ZB InP, W_i center by r²SCAN+rVV10 -> distance from the W atom to its nearest neighbour, P (charge +4) 2.40 Å, distance from the W atom to its nearest neighbour, P (charge +3) 2.43 Å, distance from the W atom to its nearest neighbour, P (charge +2) 2.48 Å, distance from the W atom to its nearest neighbour, P (charge +1) 2.31 Å
Ge dopant on the Ga sublattice at the (10-10)-plane 180° domain wall in wurtzite GaN, IDB* zigzag wall, q = +1, 99 Å² of wall per defect, wall kept planar as it moves by r²SCAN+rVV10 (remark: not checked against measurements) -> barrier for the same area of wall without the defect 3.439 eV
Rh(Me-amd)(CO)2 adsorbed on Si-terminated MnP-type RhSi(011) (axes b < a < c), Me-amd: N,N'-dimethylacetamidinate by detailed balance with unit sticking on rev-vdW-DF2 (remark: this method missed its lab check on binding energies; some starts fell apart, so it may be short-lived) -> log10 of the desorption rate constant in s⁻¹ (200 °C) -17.7, log10 of the desorption rate constant in s⁻¹ (300 °C) -11.2, log10 of the desorption rate constant in s⁻¹ (400 °C) -6.6
gas-phase reaction SiH3(NEt2) + HF → SiH3F + HNEt2 by PBE0-D3(BJ) (remark: not checked against measurements; the barrier from the reactants' complex may be much higher) -> activation enthalpy at 298 K (one step, from separated reactants) 1.1 kJ/mol, activation entropy at 298 K and 1 bar (one step, from separated reactants) -160 J/(mol K)
a-InGaZnO4 model prepared by cooling at 270 K/ps, Zn atom (neighbours O at 1.83, 1.88 and 1.97 Å; nearest metal Zn at 2.80 Å; 2.24 Å from the defect) at interstitial H (charge +1; as a hydroxyl; nearest metals Zn at 2.2 Å, Ga at 2.4 Å, Zn at 2.6 Å, Zn at 2.7 Å and In at 2.7 Å) by HSE06 ΔSCF on r²SCAN geometries (remark: not checked against measurements; a learned potential made the glass; without the cell's charged background, about 0.2 eV higher per unit of positive charge) -> core-level Zn 2p binding-energy shift (relative to its element's mean in the defect-free film) 1.16 eV
gas-phase dissociative electron attachment e⁻ + BMe2(NMe2) → BMe2⁻ + NMe2 by B2GP-PLYP-D3(BJ)//ωB97X-D3(BJ) (remark: not checked against measurements) -> thermochemical threshold energy at 0 K 5.27 eV
fragmentation of an isolated CuCl(OH) molecule into CuCl⁻ and OH upon electron attachment by CCSD(T)//ωB97X-D3(BJ) (remark: not checked against measurements) -> thermochemical threshold energy at 0 K 1.15 eV
fluorinated monoclinic HfO2(-111) surface with 18.3 F atoms per nm², recoil ejection of F from the surface, fluorine at a depth of 0.78 Å from the slab's highest atom, attached through 2 F–Hf bonds, recoiling perpendicularly outward, 0 K, 1.31 nm² cell by RPBE on r²SCAN geometries (remark: not checked against measurements) -> frozen-atom removal energy (to take neutral F far away with every atom frozen) 6.71 eV
CH3CH2I* → CH2CH2I* + H* on EtCp-precovered Ru(0001) (1.9 EtCp/nm²), simulation cell of 1.59 nm² in the surface plane by optB88-vdW//rev-vdW-DF2 (remark: the same calculation in rev-vdW-DF2 missed its lab check on clean surfaces' barriers; the saddle is mainly another motion than the bond's breaking; a reactant or product has no intact minimum; further bonds break past the saddle) -> activation barrier from the adsorbed reactant 0.06 eV
reaction Rh(EtCp)(chd)* → Rh(cyclo[CH2CHCHCHCHCH])(EtCp)* + H* on Rh(111), chd: 1,3-cyclohexadiene by optB88-vdW//rev-vdW-DF2 (remark: this method puts whole depositions too far uphill) -> reaction energy (each species adsorbed separately) -2.11 eV
silicon impurity at the Σ5 (210)[001] symmetric tilt boundary in fcc iridium, solute in place of Ir, solute density per area 1.21 nm⁻² by LAK + Landauer transport (remark: the same calculation in r2SCAN missed its lab check on pure metals' clean boundaries; may not be converged) -> specific resistance added to the clean boundary's 0.117 fΩ m², specific resistance 0.602 fΩ m², mean electron reflection probability 54.9 %, Landauer conductance per area 0.9111 ×10¹⁵ S/m²
wurtzite AlN alloyed with Y at 33.3% of the cation sites, (0001) film, in-plane biaxial strain 0%, a single quasi-random Al32Y16N48 configuration by r²SCAN+rVV10 -> mean Bader charge of Al 2.48 e, mean Bader charge of Y 1.96 e, mean Bader charge of N -2.31 e